Simulation summary

According to r2SCAN, monoclinic Hf2S3 (Cc) has a Hf 5d contribution to N(EF) in states per eV per Hf atom of 0.84 and a S 3p contribution to N(EF) in states per eV per S atom of 0.099.
At the r2SCAN level, monoclinic CmCrPo2O (C2/m) shows a curium 6d projected DOS at the Fermi energy per eV per curium atom of 0.085, a curium 5f projected DOS at the Fermi energy per eV per curium atom of 0.056, a Cr 3d contribution to N(EF) in states per eV per Cr atom of 0.43, a Po 6p contribution to N(EF) in states per eV per Po atom of 0.37 and an O 2p contribution to N(EF) in states per eV per O atom of 0.022.
According to r2SCAN, hexagonal InLaCa (P63/mmc) has a Ca 3d contribution to N(EF) in states per eV per Ca atom of 0.074, a La 5d contribution to N(EF) in states per eV per La atom of 0.18, a La 4f contribution to N(EF) in states per eV per La atom of 0.030, an In 5s contribution to N(EF) in states per eV per In atom of 0.004 and an In 5p contribution to N(EF) in states per eV per In atom of 0.13.
According to r2SCAN, hexagonal Ru3Cr (P63/mmc) has a Cr 3d contribution to N(EF) in states per eV per Cr atom of 0.77 and a Ru 4d contribution to N(EF) in states per eV per Ru atom of 0.65.
According to r²SCAN+U+rVV10, tetragonal NiAgCs2Cl6 (I4/mmm) has an Ag 4d contribution to N(EF) in states per eV per Ag atom of 0.18, a Ni 3d contribution to N(EF) in states per eV per Ni atom of 0.024 and a Cl 3p contribution to N(EF) in states per eV per Cl atom of 0.070.
According to r²SCAN+U, YNi4Au3O12 (Im-3) has an Y 4d contribution to N(EF) in states per eV per Y atom of 0.015, a Ni 3d contribution to N(EF) in states per eV per Ni atom of 0.21, an Au 5d contribution to N(EF) in states per eV per Au atom of 0.087 and an O 2p contribution to N(EF) in states per eV per O atom of 0.18.
At the r2SCAN level, Rh2TiGa (I4/mmm) shows a Rh 4d contribution to N(EF) in states per eV per Rh atom of 0.22, a Ti 3d contribution to N(EF) in states per eV per Ti atom of 0.40, a Ga 4s contribution to N(EF) in states per eV per Ga atom of 0.014 and a Ga 4p contribution to N(EF) in states per eV per Ga atom of 0.16.
According to r2SCAN, tetragonal Zn4Ni15Zr (P4/mmm) has a Zr 4d contribution to N(EF) in states per eV per Zr atom of 0.29, a Ni 3d contribution to N(EF) in states per eV per Ni atom of 0.64 and a Zn 3d contribution to N(EF) in states per eV per Zn atom of 0.021.
According to r2SCAN, LiAu3 (Pm-3m) has an Au 5d contribution to N(EF) in states per eV per Au atom of 0.11.
At the r2SCAN level, monoclinic Ir2RuLa4 (C2/m) shows a La 5d contribution to N(EF) in states per eV per La atom of 0.54, a La 4f contribution to N(EF) in states per eV per La atom of 0.051, a Ru 4d contribution to N(EF) in states per eV per Ru atom of 0.18 and an Ir 5d contribution to N(EF) in states per eV per Ir atom of 0.17.
At the r2SCAN level, orthorhombic MnCr2MoB4 (Pmm2) shows a Mo 4d contribution to N(EF) in states per eV per Mo atom of 0.67, a Cr 3d contribution to N(EF) in states per eV per Cr atom of 1.15, a Mn 3d contribution to N(EF) in states per eV per Mn atom of 0.55 and a B 2p contribution to N(EF) in states per eV per B atom of 0.072.
At the r2SCAN level, monoclinic SnPtCa2 (P21/m) shows a Ca 3d contribution to N(EF) in states per eV per Ca atom of 0.20, a Pt 5d contribution to N(EF) in states per eV per Pt atom of 0.21, a Sn 5s contribution to N(EF) in states per eV per Sn atom of 0.008 and a Sn 5p contribution to N(EF) in states per eV per Sn atom of 0.59.
At the r2SCAN level, tetragonal Zn3La2Ba (P4/mmm) shows a Ba 5d contribution to N(EF) in states per eV per Ba atom of 0.78, a La 5d contribution to N(EF) in states per eV per La atom of 1.04, a La 4f contribution to N(EF) in states per eV per La atom of 0.13 and a Zn 3d contribution to N(EF) in states per eV per Zn atom of 0.011.
At the r2SCAN level, tetragonal NbHf2Te (P4/mmm) shows a Hf 5d contribution to N(EF) in states per eV per Hf atom of 0.61, a Nb 4d contribution to N(EF) in states per eV per Nb atom of 0.84, a Te 5s contribution to N(EF) in states per eV per Te atom of 0.057 and a Te 5p contribution to N(EF) in states per eV per Te atom of 0.097.
At the r2SCAN level, Mg13Co (C2/m) shows a Co 3d contribution to N(EF) in states per eV per Co atom of 1.00.
At the r2SCAN level, orthorhombic PdSc2S (Cmcm) shows a Sc 3d contribution to N(EF) in states per eV per Sc atom of 0.70, a Pd 4d contribution to N(EF) in states per eV per Pd atom of 0.13 and a S 3p contribution to N(EF) in states per eV per S atom of 0.050.